Simulation summary

Formula	Space group	Theory	Formation energy [eV/atom]	measured
Mg48Si34O85(OH)62	Pm	r²SCANh	-2.48	formation enthalpy = -71425 kJ/mol (antigorite, 298.15 K)